Within r²SCAN, the Mn-Pd-Cu compound MnPd6Cu2 in C2/m is found to have an elastic constant (C44) of 81.9 GPa, an elastic constant (C55) of 44.7 GPa, an elastic constant (C66) of 89.1 GPa, an elastic constant (C15) of 29.2 GPa, an elastic constant (C25) of -6.2 GPa and an elastic constant (C35) of -27.4 GPa.

Within r²SCAN, Y2Au4ZnSi3 (yttrium gold zinc silicide) in P-4m2 is found to have a colour CIELAB (L*) of 74, a colour CIELAB (a*) of -3, a colour CIELAB (b*) of -2 and a colour CIELAB (C*) of 4.

Within r²SCAN+rVV10, Nd3Se4 (neodymium selenide) in I-43d is found to have a formation energy of -2.18 eV per atom.

Within r²SCAN shifted to the HSE06 gap, Pb(PF6)Br in P1 is found to have an onset of direct absorption at 1 per μm of 4.78 eV, a computed onset above band gap of 0.15 eV, an onset of direct absorption at 10 per μm of 4.80 eV, a direct absorption at 589 nm of 0.00 per μm and an efficiency of an ideal solar cell 0.5 μm thick by direct absorption of 0.0 %.